{"compound": "BeCd4Se5", "space_group": "I-4", "method": "r2SCAN + spin-orbit coupling", "intrinsic carrier conc. (T = 900 K) [per cm³]": 4.4e+15}
{"compound": "AuGa5Te8", "space_group": "C2", "method": "HSE06 + spin-orbit coupling", "intrinsic carrier conc. (T = 300 K) [per cm³]": 6e+14, "intrinsic carrier conc. (T = 600 K) [per cm³]": 1.8e+17, "intrinsic carrier conc. (T = 900 K) [per cm³]": 1.9e+18}
{"compound": "IrPTe", "space_group": "Pbca", "method": "HSE06 + spin-orbit coupling", "intrinsic carrier conc. (T = 900 K) [per cm³]": 1.2e+16}
{"compound": "Ag2BeSiTe4", "space_group": "I-4", "method": "HSE06 + spin-orbit coupling", "intrinsic carrier conc. (T = 900 K) [per cm³]": 3.9e+15}
{"compound": "bismuth copper oxysulfide (BiCuOS)", "space_group": "P4/nmm", "method": "HSE06 + spin-orbit coupling", "intrinsic carrier conc. (T = 600 K) [per cm³]": 7.5e+15, "intrinsic carrier conc. (T = 900 K) [per cm³]": 3.7e+17}
{"compound": "Ba3Te2Se", "space_group": "P-3m1", "method": "r2SCAN + spin-orbit coupling", "intrinsic carrier conc. (T = 900 K) [per cm³]": 1.8e+15}
{"compound": "BeSiP2", "space_group": "I-42d", "method": "HSE06 + spin-orbit coupling", "intrinsic carrier conc. (T = 900 K) [per cm³]": 1.1e+15}
{"compound": "yttrium tetraboride (YB4)", "space_group": "P4/mbm", "method": "HSE06 + spin-orbit coupling", "intrinsic carrier conc. (T = 300 K) [per cm³]": 7.7e+20, "intrinsic carrier conc. (T = 600 K) [per cm³]": 8.1e+20, "intrinsic carrier conc. (T = 900 K) [per cm³]": 8.8e+20}
{"compound": "NaCl-type holmium arsenide", "method": "r2SCAN + spin-orbit coupling", "remark": "The undoped crystal's own electrons and holes change the coefficient by 10 μV/K or more up to 10²⁰ per cm³ at 300 K, up to 10²¹ at 600 K and up to 10²¹ at 900 K, and the second set's often at heavier doping and lower temperature too. Those values, of which some even have their sign reversed, hang on the overlap, and on giving electrons and holes the same relaxation time. r2SCAN can close a real gap. In the DFT code and without spin-orbit coupling, HSE06 gives these bands no gap", "intrinsic carrier conc. (T = 300 K) [per cm³]": 3.3e+20, "intrinsic carrier conc. (T = 600 K) [per cm³]": 3.5e+20, "intrinsic carrier conc. (T = 900 K) [per cm³]": 3.7e+20}
{"compound": "sulvanite Cu3NbTe4", "space_group": "P-43m", "method": "HSE06 + spin-orbit coupling", "intrinsic carrier conc. (T = 900 K) [per cm³]": 2.8e+16}
{"compound": "CdZn4Te4Se", "space_group": "Imm2", "method": "HSE06 + spin-orbit coupling", "intrinsic carrier conc. (T = 900 K) [per cm³]": 2.3e+14}
{"compound": "ottemannite tin sesquisulfide", "method": "HSE06 + spin-orbit coupling", "intrinsic carrier conc. (T = 600 K) [per cm³]": 1.2e+15, "intrinsic carrier conc. (T = 900 K) [per cm³]": 1.2e+17}
{"compound": "Pb3Li8", "space_group": "R-3m", "method": "r2SCAN + spin-orbit coupling", "remark": "The undoped crystal's own electrons and holes change the coefficient by 10 μV/K or more up to 10²⁰ per cm³ at 300 K, up to 10²¹ at 600 K and up to 10²¹ at 900 K, and the second set's often at heavier doping and lower temperature too. Those values hang on the overlap, and on giving electrons and holes the same relaxation time. r2SCAN can close a real gap. HSE06 gives these bands no gap", "intrinsic carrier conc. (T = 300 K) [per cm³]": 3e+21, "intrinsic carrier conc. (T = 600 K) [per cm³]": 3e+21, "intrinsic carrier conc. (T = 900 K) [per cm³]": 3e+21}
{"compound": "TiK2S3", "space_group": "C2/c", "method": "r2SCAN + spin-orbit coupling", "intrinsic carrier conc. (T = 900 K) [per cm³]": 5e+16}
{"compound": "BiBaNa", "space_group": "P-62m", "method": "r2SCAN + spin-orbit coupling", "remark": "The undoped crystal's own electrons and holes change the coefficient by 10 μV/K or more up to 10¹⁸ per cm³ at 600 K and up to 10¹⁹ at 900 K, and the second set's often at heavier doping and lower temperature too. Those values, of which some even have their sign reversed, hang on the gap, and on giving electrons and holes the same relaxation time. r2SCAN usually makes a gap too narrow. HSE06 gives these bands a gap of 0.47 eV", "intrinsic carrier conc. (T = 300 K) [per cm³]": 5.1e+13, "intrinsic carrier conc. (T = 600 K) [per cm³]": 5.2e+16, "intrinsic carrier conc. (T = 900 K) [per cm³]": 9.4e+17}
{"compound": "Sn5Se7", "space_group": "C2/m", "method": "r2SCAN + spin-orbit coupling", "remark": "The undoped crystal's own electrons and holes change the coefficient by 10 μV/K or more up to 10²⁰ per cm³ at 300 K, up to 10²¹ at 600 K and up to 10²¹ at 900 K, and the second set's often at heavier doping and lower temperature too. Those values, of which some even have their sign reversed, hang on the overlap, and on giving electrons and holes the same relaxation time. r2SCAN can close a real gap. HSE06 gives these bands no gap", "intrinsic carrier conc. (T = 300 K) [per cm³]": 2.1e+20, "intrinsic carrier conc. (T = 600 K) [per cm³]": 3.1e+20, "intrinsic carrier conc. (T = 900 K) [per cm³]": 4.5e+20}
{"compound": "YNb3S6", "space_group": "P63/mcm", "method": "r2SCAN + spin-orbit coupling", "remark": "The undoped crystal's own electrons and holes change the coefficient by 10 μV/K or more up to 10¹⁸ per cm³ at 600 K and up to 10¹⁹ at 900 K, and the second set's often at heavier doping and lower temperature too. Those values hang on the gap, and on giving electrons and holes the same relaxation time. r2SCAN usually makes a gap too narrow. HSE06 gives these bands a gap of 0.85 eV", "intrinsic carrier conc. (T = 300 K) [per cm³]": 7.3e+14, "intrinsic carrier conc. (T = 600 K) [per cm³]": 3.3e+17, "intrinsic carrier conc. (T = 900 K) [per cm³]": 3.7e+18}
{"compound": "Ca8SrSb6", "space_group": "R-3", "method": "r2SCAN + spin-orbit coupling", "intrinsic carrier conc. (T = 900 K) [per cm³]": 5.3e+16}
{"compound": "PdZrGe", "space_group": "Pnma", "method": "r2SCAN + spin-orbit coupling", "remark": "The undoped crystal's own electrons and holes change the coefficient by 10 μV/K or more up to 10²⁰ per cm³ at 300 K, up to 10²¹ at 600 K and up to 10²¹ at 900 K, and the second set's often at heavier doping and lower temperature too. Those values, of which some even have their sign reversed, hang on the overlap, and on giving electrons and holes the same relaxation time. HSE06 gives these bands no gap", "intrinsic carrier conc. (T = 300 K) [per cm³]": 1e+20, "intrinsic carrier conc. (T = 600 K) [per cm³]": 1.8e+20, "intrinsic carrier conc. (T = 900 K) [per cm³]": 3.4e+20}
{"compound": "selenium monosulfide (SeS)", "space_group": "P1", "method": "r2SCAN + spin-orbit coupling", "intrinsic carrier conc. (T = 900 K) [per cm³]": 1.4e+16}
{"compound": "SrGaAs", "space_group": "Pnma", "method": "HSE06 + spin-orbit coupling", "intrinsic carrier conc. (T = 300 K) [per cm³]": 2.1e+19, "intrinsic carrier conc. (T = 600 K) [per cm³]": 4.7e+19, "intrinsic carrier conc. (T = 900 K) [per cm³]": 9.1e+19}
{"compound": "CsMo3Se3", "space_group": "P63/m", "method": "HSE06 + spin-orbit coupling", "intrinsic carrier conc. (T = 300 K) [per cm³]": 3.4e+19, "intrinsic carrier conc. (T = 600 K) [per cm³]": 5.3e+19, "intrinsic carrier conc. (T = 900 K) [per cm³]": 7.5e+19}
{"compound": "SnZnCu2Te3Se", "space_group": "Cm", "method": "HSE06 + spin-orbit coupling", "intrinsic carrier conc. (T = 300 K) [per cm³]": 2.2e+16, "intrinsic carrier conc. (T = 600 K) [per cm³]": 1e+18, "intrinsic carrier conc. (T = 900 K) [per cm³]": 5.2e+18}
{"compound": "Zn5Te4S", "space_group": "Imm2", "method": "HSE06 + spin-orbit coupling", "intrinsic carrier conc. (T = 900 K) [per cm³]": 2.3e+14}
{"compound": "ZnCo2Se4", "space_group": "Fd-3m", "method": "HSE06 + spin-orbit coupling", "intrinsic carrier conc. (T = 600 K) [per cm³]": 3e+16, "intrinsic carrier conc. (T = 900 K) [per cm³]": 1.1e+18}
{"compound": "Zn2CuCa2P3", "space_group": "P63/mmc", "method": "r2SCAN + spin-orbit coupling", "remark": "The undoped crystal's own electrons and holes change the coefficient by 10 μV/K or more up to 10¹⁹ per cm³ at 600 K and up to 10¹⁹ at 900 K, and the second set's often at heavier doping and lower temperature too. Those values hang on the gap, and on giving electrons and holes the same relaxation time. r2SCAN usually makes a gap too narrow. HSE06 gives these bands a gap of 0.88 eV", "intrinsic carrier conc. (T = 300 K) [per cm³]": 7.1e+15, "intrinsic carrier conc. (T = 600 K) [per cm³]": 1.4e+18, "intrinsic carrier conc. (T = 900 K) [per cm³]": 1.1e+19}
{"compound": "IrNbSi", "space_group": "Pnma", "method": "r2SCAN + spin-orbit coupling", "remark": "The undoped crystal's own electrons and holes change the coefficient by 10 μV/K or more up to 10²¹ per cm³ at 300 K, up to 10²¹ at 600 K and up to 10²¹ at 900 K, and the second set's often at heavier doping and lower temperature too. Those values, of which some even have their sign reversed, hang on the overlap, and on giving electrons and holes the same relaxation time. HSE06 gives these bands no gap", "intrinsic carrier conc. (T = 300 K) [per cm³]": 6.7e+20, "intrinsic carrier conc. (T = 600 K) [per cm³]": 8e+20, "intrinsic carrier conc. (T = 900 K) [per cm³]": 1.1e+21}
{"compound": "LiGa", "space_group": "Fd-3m", "method": "r2SCAN + spin-orbit coupling", "remark": "The undoped crystal's own electrons and holes change the coefficient by 10 μV/K or more up to 10²⁰ per cm³ at 300 K, up to 10²⁰ at 600 K and up to 10²⁰ at 900 K, and the second set's often at heavier doping and lower temperature too. Those values, of which some even have their sign reversed, hang on the overlap, and on giving electrons and holes the same relaxation time. r2SCAN can close a real gap. HSE06 gives these bands no gap", "intrinsic carrier conc. (T = 300 K) [per cm³]": 2.2e+20, "intrinsic carrier conc. (T = 600 K) [per cm³]": 2.7e+20, "intrinsic carrier conc. (T = 900 K) [per cm³]": 3.5e+20}
{"compound": "Mo3InTe3", "space_group": "P63/m", "method": "r2SCAN + spin-orbit coupling", "remark": "The undoped crystal's own electrons and holes change the coefficient by 10 μV/K or more up to 10²⁰ per cm³ at 300 K, up to 10²⁰ at 600 K and up to 10²⁰ at 900 K, and the second set's often at heavier doping and lower temperature too. Those values, of which some even have their sign reversed, hang on the overlap, and on giving electrons and holes the same relaxation time. r2SCAN can close a real gap", "intrinsic carrier conc. (T = 300 K) [per cm³]": 5.5e+19, "intrinsic carrier conc. (T = 600 K) [per cm³]": 9.4e+19, "intrinsic carrier conc. (T = 900 K) [per cm³]": 1.6e+20}
{"compound": "Hg4CdS5", "space_group": "P3m1", "method": "HSE06 + spin-orbit coupling", "intrinsic carrier conc. (T = 600 K) [per cm³]": 2.4e+16, "intrinsic carrier conc. (T = 900 K) [per cm³]": 3.9e+17}
{"compound": "lithium arsenide (Li3As)", "space_group": "P63/mmc", "method": "r2SCAN + spin-orbit coupling", "remark": "The undoped crystal's own electrons and holes change the coefficient by 10 μV/K or more up to 10¹⁸ per cm³ at 900 K, and the second set's often at heavier doping and lower temperature too. Those values hang on the gap, and on giving electrons and holes the same relaxation time. r2SCAN usually makes a gap too narrow. HSE06 gives these bands a gap of 1.08 eV", "intrinsic carrier conc. (T = 600 K) [per cm³]": 3.5e+15, "intrinsic carrier conc. (T = 900 K) [per cm³]": 1.6e+17}
{"compound": "SnAg2TeS2", "space_group": "Imm2", "method": "r2SCAN + spin-orbit coupling", "remark": "The undoped crystal's own electrons and holes change the coefficient by 10 μV/K or more up to 10¹⁹ per cm³ at 600 K and up to 10¹⁹ at 900 K, and the second set's often at heavier doping and lower temperature too. Those values, of which some even have their sign reversed, hang on the gap, and on giving electrons and holes the same relaxation time. r2SCAN usually makes a gap too narrow. HSE06 gives these bands a gap of 0.94 eV", "intrinsic carrier conc. (T = 300 K) [per cm³]": 3.9e+15, "intrinsic carrier conc. (T = 600 K) [per cm³]": 4.7e+17, "intrinsic carrier conc. (T = 900 K) [per cm³]": 3.3e+18}